DFT results

ordered FeSe0.25Te0.75 (P-6m2, #187) | PBEsol | density ρ 8.494 g/cm^3 | ⟨d_NN⟩ 2.511 Å | a 3.954 Å | c 9.894 Å | ⟨d_NN⟩ (Fe site, 8-fold coordination) 2.566 Å
NiSi2 (Fm-3m), +2.4% uniaxial strain along [001] | PBEsol | density ρ 4.852 g/cm^3 | ⟨d_NN⟩ 2.338 Å | minimum distance from Si to its nearest neighbors 2.338 Å | first-shell Si bond distance (max.) 2.338 Å | average transverse strain -0.956 %; vs experiment: unstrained NiSi2 (Fm-3m): density = 4.86 g/cm³
Cs2OsCl3Br3 (Fmm2) | PBEsol | density ρ 4.783 g/cm^3 | ⟨d_NN⟩ 2.673 Å | a 10.21 Å | b lattice parameter 10.51 Å | c 10.38 Å | ⟨d_NN⟩ (Cs site, 12-fold coordination) 3.672 Å
ordered CdSe0.5Te0.5 (Pmc21, #26) | PBEsol | density ρ 5.751 g/cm^3 | ⟨d_NN⟩ 2.685 Å | a 4.454 Å | b lattice parameter 7.685 Å | c 7.279 Å | ⟨d_NN⟩ (Cd site, 6-fold coordination) 3.246 Å
Sb4Al2P3As3 (P3m1, #156) | PBE | density ρ 3.788 g/cm^3 | ⟨d_NN⟩ 2.555 Å | a 3.897 Å | c 28.62 Å | ⟨d_NN⟩ (Sb site, 4-fold coordination) 2.981 Å
alpha-CsPbI3 (Pm-3m) | PBEsol | density ρ 4.871 g/cm^3 | ⟨d_NN⟩ 3.391 Å | a 6.263 Å | ⟨d_NN⟩ (Pb site, 6-fold coordination) 3.132 Å; vs experiment: a = 6.289 Å (cubic perovskite)
Sc2Nb2AuAg (P-1, #2), P-1 atomic arrangement | PBE | density ρ 8.210 g/cm^3 | ⟨d_NN⟩ 2.821 Å | a 6.299 Å | b lattice parameter 6.392 Å | c 6.967 Å
Al5Ga2N7 (R3m, #160) | PBEsol | density ρ 4.114 g/cm^3 | ⟨d_NN⟩ 1.899 Å | a 3.120 Å | c 53.49 Å | ⟨d_NN⟩ (Al site, 4-fold coordination) 1.901 Å
ordered Ga0.5Al0.5P (R3m, #160) | PBE | density ρ 3.151 g/cm^3 | ⟨d_NN⟩ 2.384 Å | a 3.896 Å | c 19.08 Å | ⟨d_NN⟩ (P site, 4-fold coordination) 2.386 Å
ordered NiS0.5Se0.5 (P3m1, #156) | rev-vdW-DF2 | density ρ 5.707 g/cm^3 | ⟨d_NN⟩ 2.226 Å | a 3.610 Å | c 17.67 Å | average Ni-site bond length (first coordination sphere) 2.275 Å
B1 strontium sulfide, under biaxial strain of +2.4% in the (110) plane | PBE | density ρ 3.453 g/cm^3 | ⟨d_NN⟩ 3.046 Å | minimum distance from S to its nearest neighbors 3.046 Å | first-shell S bond distance (max.) 3.104 Å | out-of-plane strain ε_⊥ for the (110) orientation -1.418 %; vs experiment: unstrained SrS (Fm-3m): density = 3.643 g/cm³
AsVS2Se2 (P3m1) | PBE+D3(BJ) | density ρ 4.979 g/cm^3 | ⟨d_NN⟩ 2.474 Å | a 3.266 Å | c 12.56 Å | ⟨d_NN⟩ (As site, 6-fold coordination) 2.592 Å
BaPb3 (Pm-3m, #221) | PBEsol | density ρ 9.945 g/cm^3 | ⟨d_NN⟩ 3.552 Å | a 5.023 Å | ⟨d_NN⟩ (Ba site, 12-fold coordination) 3.552 Å; vs experiment: BaPb3 (Mg3In type, R-3m): density = 9.62 g/cm³ (single crystal, X-ray density, single-crystal X-ray diffraction)
HfSSe (P-3m1, #164), ordered, space group P-3m1, 12% unlike pairs | PBE+D3(BJ) | density ρ 7.015 g/cm^3 | ⟨d_NN⟩ 2.601 Å | a 3.657 Å | c 23.67 Å
MnCd (Pm-3m, #221) | PBE (remark: doubtful) | density ρ 7.833 g/cm^3
HgSe (P3221) | PBE (remark: doubtful) | density ρ 7.769 g/cm^3 | a 4.556 Å; vs experiment: HgSe (tiemannite, F-43m): density = 8.239 g/cm³ (X-ray)
ordered Al0.4Ga0.6As (R3m, #160) | PBE | density ρ 4.476 g/cm^3 | ⟨d_NN⟩ 2.485 Å | a 4.061 Å | c 49.71 Å | ⟨d_NN⟩ (Al site, 4-fold coordination) 2.483 Å
Li2TaBiN4 (C2/m, #12) | LDA | density ρ 8.492 g/cm^3 | ⟨d_NN⟩ 2.136 Å | a 10.19 Å | b lattice parameter 3.120 Å | c 5.694 Å | cell angle beta (conventional cell) 96.59 degrees
ZrSiO4 (I-4m2) | PBE | density ρ 4.340 g/cm^3 | ⟨d_NN⟩ 1.845 Å | a 3.753 Å | c 9.958 Å | ⟨d_NN⟩ (Si site, 6-fold coordination) 1.850 Å; vs experiment: ZrSiO4 (zircon, I41/amd): density = 4.5 g/cm³ (approximate theoretical density)
Co4SnGe (P-6m2) | PBEsol | density ρ 9.636 g/cm^3 | ⟨d_NN⟩ 2.392 Å | a 4.103 Å | c 5.048 Å | ⟨d_NN⟩ (Sn site, 11-fold coordination) 2.580 Å
Zr2VNb2N5 (R3m, #160) | PBEsol | density ρ 7.676 g/cm^3 | ⟨d_NN⟩ 2.178 Å | a 3.114 Å | c 37.80 Å | ⟨d_NN⟩ (V site, 6-fold coordination) 2.111 Å
ZrMoTe4 (P-6m2) | rev-vdW-DF2 | density ρ 6.948 g/cm^3 | ⟨d_NN⟩ 2.827 Å | a 3.714 Å | c 13.96 Å | ⟨d_NN⟩ (Te site, 3-fold coordination) 2.827 Å
TaW (P4/mmm) | PBEsol | density ρ 17.89 g/cm^3 | ⟨d_NN⟩ 2.693 Å | a 2.693 Å | c 4.668 Å | ⟨d_NN⟩ (Ta site, 12-fold coordination) 2.906 Å
cubic perovskite lanthanum scandate (Pm-3m, #221) | PBEsol | density ρ 5.888 g/cm^3 | ⟨d_NN⟩ 2.181 Å | a 4.029 Å | shortest interatomic distance involving Sc 2.014 Å; vs experiment: LaScO3 (perovskite, Pnma): density = 5.786 g/cm³ (from unit-cell volume)